Computed values

[DFT (LDA)] half-Heusler ZrCoBi, biaxially strained by +3% in the (110) plane: directionally averaged hole effective mass (harmonic mean) = 0.375 mₑ
[DFT (LDA)] ordered In0.5Ga0.5S (space group P-3m1, no. 164): directionally averaged hole effective mass (harmonic mean) = 0.253 mₑ
[DFT-PBEsol] La2CrO6 (space group I-42m, no. 121), with the lattice vectors of La2MoO6 (remark: doubtful): directionally averaged hole effective mass (harmonic mean) = 3.219 mₑ
[DFT-PBE] BiMn2VO7 (space group Cm, no. 8), biaxially strained by +2% in the (001) plane (remark: doubtful): directionally averaged hole effective mass (harmonic mean) = 1.425 mₑ
[optB88-vdW] W3MoSe8 (space group Pmm2): directionally averaged hole effective mass (harmonic mean) = 0.907 mₑ
[DFT-PBE] ordered In0.5Ga1.5O3 (space group Cm, no. 8) (remark: doubtful): directionally averaged hole effective mass (harmonic mean) = 3.663 mₑ
[revTPSS] ordered BaZr0.5Ti0.5O3 (space group P4/mmm, no. 123), uniaxial strain ε = +1.5% along [110] (remark: doubtful): directionally averaged hole effective mass (harmonic mean) = 1.285 mₑ
[DFT-PBE] ZnHgS2 (space group P-4m2): directionally averaged hole effective mass (harmonic mean) = 0.190 mₑ, arithmetic mean of the Voigt and Reuss shear moduli = 16.89 GPa, aggregate Young's modulus Y (VRH) = 46.22 GPa, c11 = 88.39 GPa, c12 = 34.54 GPa
[DFT-PBE] ordered Na2AuSb0.5As0.5 (space group Amm2, no. 38), biaxially strained by +1.5% in the (100) plane: directionally averaged hole effective mass (harmonic mean) = 0.324 mₑ, strain energy = 1.589 meV atom⁻¹, mean in-plane normal stress in the tension-positive convention = 0.753 GPa
[revPBE] SnC7 (space group P-43m): directionally averaged hole effective mass (harmonic mean) = 0.369 mₑ
[GFN1-xTB (tight binding)] GeSi5N8 (space group Pm), -1.5% biaxial strain in the (001) plane: directionally averaged hole effective mass (harmonic mean) = 1.900 mₑ, strain energy = 5.250 meV atom⁻¹, mean in-plane normal stress in the tension-positive convention = -4.930 GPa
[DFT-PBE] MgZn5O6 (space group Cm): directionally averaged hole effective mass (harmonic mean) = 0.601 mₑ